DFT results

We ran PET-OMat-S (machine-learned potential) on InB4N4P in R3m and found that its formation energy is -0.23 eV per atom.

We ran GGA-PBE on Ba2GaTaO6 in P4/mmm and found that its formation energy is -2.71 eV per atom.